{"formula": "LaNi8P2", "sg": "C2/m", "case": "neutral Ni vacancy (next to 9 Ni and 2 P), 33-atom cell", "xc": "DFT-r2SCAN", "average outward displacement of the defect's nearest neighbors [angstrom]": -0.039, "greatest distance moved by any host atom [angstrom]": 0.145}
{"formula": "RuCo4Ni", "sg": "Amm2", "case": "(110) surface, 4.3 Å film", "xc": "WC", "magnetization M [μ_B/atom]": 1.49}